First-principles data

Crystal & System & Functional & Remark & net reaction energy with reactants and products at infinite separation [eV] \\
\hline
O-covered TiN(111) (1 ML O in the sites the next N layer would occupy), 1/3 of the O carrying H & reaction O-H* + Hf(OtBu)4 → O-Hf(OtBu)3* + tBuOH (Hf(OtBu)4 = tetrakis(tert-butoxo)hafnium), 1.62 nm² supercell & rev-vdW-DF2//r2SCAN+rVV10 & not checked against measurements & -1.35 \\